At the HSE level, BaAuIn3 (I4mm) (+2% (110) biaxial strain) shows an electronic DOS in a window of about ±0.2 eV centered on the Fermi energy of 0.358 states/eV per atom, a strain-induced change in total energy of 5.748 meV per atom and an average in-plane stress (tensile positive) of 1.605 GPa.